First-principles data

According to B3LYP-D4/C-PCM with 12 explicit outer waters, the aqueous species Au(CH3N5)2(OH)2⁺ (square planar, singlet, ligand bound by 2 ring N, protonated at ring N ×2; ligand, in any protonation state: 5-aminotetrazolate) has an Au–N(ligand ring) bond length (mean) of 2.038 Å, a d_avg(Au–OH) of 1.974 Å, a number of H-bonds donated by the solute to the outer waters of 5 and a count of accepted hydrogen bonds from outer-sphere water of 3.